DD-PBE0 on HSE06 geometries run on monoclinic hafnium oxide (P2_1/c), cadmium incorporated on the hafnium sublattice (Cd_Hf), charge -1, spin 1/2, about C1 symmetry, nucleus: Hf with 7 O at 2.08 to 2.16 Å, 2.08 Å from the atom with the most spin (remark: this charge is never the stable one; the isotropic part lacks core polarization) finished: isotropic component of the ¹⁷⁷Hf hyperfine tensor = -21.5 MHz, axial part (A∥ − A_iso)/2 of the ¹⁷⁷Hf hyperfine tensor = 0.55 MHz